Sr2Ge3Se8 (space group C2/m, no. 12), at 2 GPa by DFT-r2SCAN => volume 26.0 Å³/atom
La3Ru2Zn4 (space group C2/m, no. 12) by DFT-r2SCAN => volume 22.1 Å³/atom